First-principles data

formula	symmetry	functional	first-order pressure coefficient of the electronic gap [meV/GPa]	calculated ∂Eg/∂(ln V) [eV]	calculated derivative of the smallest direct gap with respect to ln V [eV]	logarithmic volume derivative of the magnetic moment	bulk modulus B [GPa]
Na2V(SO4)F3	P-1, No. 2	r2SCAN+U	-22.2	1.15	0.16	0.06	51.9